Computed values

HSE predicts that Ca4Ag2AuBi (space group R-3m, no. 166) (remark: doubtful: the cell and its end members may not have kept one structure) has a formation energy referenced to the R-3m phases of Ca4Ag3Bi and Ca4Au3Bi of -2.574 meV/atom.